formula; space group; case; theory; remark; largest spin moment on one atom [μB]
(11-20) I6MnSbTl surface; P312; film 7.5 angstroms in thickness; HISS; -; 4.657
LiSe2Tb; R-3m; -; HISS; -; 6.002
InMn2O6Ta; R3; -; TM; -; 0.892
Al2MoO9Sr3; P-3m1; neutral missing O atom (next to 1 Al and 1 Mo), 45-site supercell; r²SCAN; doubtful; 0.476